{"formula": "B2 TiRu", "case": "neutral Vac_Ru, 32-atom cell", "xc": "WC", "electronic density of states near the Fermi level (within about 0.4 eV) [states/eV per atom]": 0.387}
{"formula": "potassium hexafluorosilicate", "case": "film, in (110) orientation,, about 12 Å thick", "xc": "DFT-PBE", "CBM depth below vacuum [eV]": 1.6}
{"formula": "zirconium nitride", "sg": "P63/mmc", "case": "(10-10) facet, 8.2 Å film", "xc": "DFT-PBEsol", "electronic density of states near the Fermi level (within about 0.2 eV) [states/eV per atom]": 0.379}
{"formula": "EuRu4P12", "sg": "Im-3", "case": "neutral Eu interstitial, 34-atom cell, from the pure elements", "xc": "PET-OMat-S (machine-learned potential)", "ΔEf [eV]": 3.6}
{"formula": "molybdenum phosphide", "sg": "P63/mmc", "case": "(10-10) facet, 8.3 Å film", "xc": "DFT-PBEsol", "electronic density of states near the Fermi level (within about 0.2 eV) [states/eV per atom]": 0.677}
{"formula": "ordered Sb2Se1.5Te1.5", "sg": "Pm", "xc": "MACE-MPA-0+D3(BJ) (machine-learned potential)", "formation enthalpy [eV atom⁻¹]": -0.2}
{"formula": "B31 nickel monosilicide", "case": "(100) facet, 10.2 Å film", "xc": "DFT (LDA)", "electron work function [eV]": 5.1, "measured": "NiSi (Pnma): work function = 4.84 eV"}
{"formula": "Bi2SSeTe", "sg": "R3m", "xc": "PBE+D3(BJ)", "shear modulus (VRH average) [GPa]": 24.25, "polycrystalline Young's modulus (Hill) [GPa]": 60.27, "c11 [GPa]": 87.43, "c12 [GPa]": 22.84, "c13 [GPa]": 25.37}
{"formula": "Fe2CoNiB4", "sg": "Pm", "xc": "SevenNet-l3i5 (machine-learned potential)", "formation enthalpy [eV atom⁻¹]": -0.4}
{"formula": "trigonal selenium", "case": "neutral Vac_Se, 27-atom cell, from the pure elements", "xc": "PBEsol+D3", "remark": "doubtful", "ΔEf [eV]": 1.4}
{"formula": "rhombohedral germanium telluride", "case": "(11-20) facet, 8.5 Å film", "xc": "HSEsol", "CBM depth below vacuum [eV]": 4.1, "measured": "GeTe (R3m): electron affinity = 4.2 eV (2e+20 carriers per cm³, from Al-Al2O3-GeTe junction, tunnelling)"}
{"formula": "LiInAsCl", "sg": "R3m", "case": "I_Cl, 1 in 7", "xc": "PBE+D3(BJ)", "computed largest energy gap near the Fermi level [eV]": 0.984, "computed electronic gap between occupied and empty levels [eV]": 0.984}
{"formula": "ordered Cd0.5Hg0.5S0.5Te0.5", "sg": "R3m", "case": "As_S, 1 in 7", "xc": "DFT-PBE", "lattice constant a [Å]": 4.439, "c [Å]": 22.15, "doped-site bond distance d_avg, averaged over the 4 nearest neighbours [Å]": 2.608, "ΔV/V (per-atom volumes) [%]": 0.315}
{"formula": "Na4SiGeO6", "sg": "Cm", "case": "neutral Na vacancy (site 2 of 4), 24-atom cell", "xc": "revPBE", "total spin magnetic moment of the cell [μ_B]": 0.999, "maximum site-projected spin moment [μ_B]": 0.208}
{"formula": "PtCoGeSi", "sg": "P4mm", "xc": "vdW-DF-C09", "computed band gap Eg [eV]": 0.0}
{"formula": "VSnS4", "sg": "P2/m", "case": "two-dimensional crystal, 2 layers", "xc": "DFT-r2SCAN", "electron work function [eV]": 6.3}
{"formula": "ScSbSeTe2", "sg": "R3m", "case": "two-dimensional crystal, 2 layers", "xc": "rev-vdW-DF2", "remark": "doubtful", "electron work function [eV]": 5.8}
{"formula": "Co2Ni3", "sg": "Immm", "case": "(001) facet, 18.4 Å film", "xc": "DFT-PBEsol", "electron work function [eV]": 4.5}
{"formula": "CeRuPO", "sg": "P4/nmm", "case": "(100) facet, 7.9 Å film", "xc": "DFT-PBEsol", "electron work function [eV]": 3.8}
{"formula": "In2GaAl3As6", "sg": "C2/m", "case": "neutral Vac_Al (site 2 of 2), 36-atom cell, from the pure elements", "xc": "DFT (LDA)", "ΔEf [eV]": 1.4}
{"formula": "ordered ReSi0.5Ge0.5", "sg": "P21", "xc": "PET-OMat-S (machine-learned potential)", "bulk modulus B0 [GPa]": 215}
{"formula": "2H-niobium disulfide", "case": "two-dimensional crystal, 3 layers", "xc": "DFT (LDA)", "electronic density of states near the Fermi level (within about 0.2 eV) [states/eV per atom]": 0.834}
{"formula": "lithium iron arsenide", "sg": "P4/nmm", "case": "(100) facet, 3.7 Å film", "xc": "DFT-PBE", "remark": "doubtful", "E_surf [J m⁻²]": 1.3}
{"formula": "MnP2GeSe6", "case": "two-dimensional crystal", "xc": "DFT-PBE", "computed largest energy gap near the Fermi level [eV]": 0.677, "computed electronic gap between occupied and empty levels [eV]": 0.677}
{"formula": "HfSn", "sg": "P213", "case": "(001) facet, 8.4 Å film", "xc": "DFT-PBE", "electron work function [eV]": 3.9}
{"formula": "W2Cr5", "sg": "C2/m", "xc": "SevenNet-0 (machine-learned potential)", "bulk modulus B0 [GPa]": 220}
{"formula": "ordered Ga0.5Al0.5Sb", "sg": "P3m1", "case": "(11-20) facet, 4.4 Å film", "xc": "PBE0@PBE", "computed band gap Eg [eV]": 2.7}
{"formula": "Cu2BiSbS4", "sg": "Pmn21", "xc": "DFT (LDA)", "computed band gap Eg [eV]": 0.5}
{"formula": "VNiSi", "sg": "F-43m", "case": "(110) surface, 5.8 Å film", "xc": "DFT-PBE", "E_surf [J m⁻²]": 2.0}
{"formula": "Na2HfWO6", "sg": "R-3", "xc": "PET-OMat-S (machine-learned potential)", "atomic volume [Å³/atom]": 12}
{"formula": "LiAg", "case": "film, in (110) orientation,, about 11 Å thick", "xc": "DFT-PBEsol", "electronic density of states near the Fermi level (within about 0.2 eV) [states/eV per atom]": 0.307}
{"formula": "Li6CdBr8", "sg": "Fm-3m", "xc": "SevenNet-l3i5+D3(BJ) (machine-learned potential)", "bulk modulus B0 [GPa]": 29}